Simulation summary

Q: What does HISS give for monoclinic Zn2UP2O10 (C2/m)?
A: The computed smallest direct gap is 5.176 eV.

Q: What does optB86b-vdW give for CoTe (I-4m2)?
A: The computed band gap is 0.00 eV.